1. Re₄Tc in Cmcm: DFT (LDA) depth of absorption at 30.4 nm by TDDFT 25.2 nm, depth of absorption at 58.4 nm by TDDFT 4.1 nm, reflectance at 30.4 nm by TDDFT 0.23 %, reflectance at 58.4 nm by TDDFT 46.9 %
2. Al₂O₂(O₂) in C2/m: hybrid DFT (HSE06) computed band gap 6.00 eV